First-principles data

monoclinic Mg4O16Te3W [C2] by r2SCAN => volume 10.9 Å³/atom
CuAl2-type NiTa2 [I4/mcm], Al_Ni defect, 1-in-8 replacement by SG4 => density of states within about 0.4 eV of the Fermi level 0.929 states/eV per atom
cubic Al6BGaN8 [F-43m] by HSE06 => computed widest gap near the Fermi level 4.505 eV, computed gap between filled and empty levels 4.505 eV
trigonal Ge9Pd25 [P-3], Sb_Ge defect (8-fold site), 1-in-9 replacement by HSE06 => substitution energy 0.09 eV
hexagonal AuBaSn [P-6m2], (11-20) face, 12.2 Å thick by WC => density of states within about 0.2 eV of the Fermi level 0.597 states/eV per atom
tetragonal Ca2Ni3RhSb4 [P-4m2] by HSE06 => density of states within about 0.4 eV of the Fermi level 0.440 states/eV per atom
Cu2C3S3 [P-1], Re substituting for S (site 1 of 3), 1 in 12 by PBEsol => substitution energy 4.49 eV
rhombohedral Au3In3Sb [R-3] by MACE-MPA-0 (machine-learned potential) => formation energy -0.13 eV/atom
orthorhombic AuCaZn3 [Cmcm], (110) face, 10.2 Å thick by r2SCAN => work function 3.70 eV
tetragonal Al3Co4Ni2Ti3 [P4mm], Co_Ni (q = 0) defect (13-fold site), supercell of 48 atoms by PBEsol => mean outward shift of the defect site's first shell of neighbours -0.002 Å, largest shift of a host atom 0.292 Å
tetragonal GaIn2PSb2 [I-4m2], (100) face, 6.6 Å thick by r2SCAN+SOC => electron affinity 4.48 eV
ZrMo2Ga4 [I4/mmm] by r2SCAN => computed band gap 0.00 eV
orthorhombic CaIn4MgNi2 [Amm2], (010) face, 6.3 Å thick by r2SCAN+rVV10 => density of states within about 0.2 eV of the Fermi level 0.589 states/eV per atom
CaZnPb [P63mc], (11-20) surface, 11.8 Å film by r2SCAN => mean distance to the nearest neighbour 2.871 Å, distance between the film's outermost nuclei 9.973 Å, shortest distance between two atoms 2.764 Å
rhombohedral Ag4Al3 [R3m], Ag_Al (q = 0) defect (site 2 of 3), supercell size: 28 atoms, chemical potential limit: Al-rich by r2SCAN => formation energy 0.37 eV
AsPtSr, slab model of the (11-20) surface, ~11 Å thick, indexed on the ordered crystal's axes by r2SCAN => work function 3.73 eV